With PBE+D3(BJ), we obtain for NbW3S4Se4 (space group Pm) a ΔHf of -0.8 eV per atom.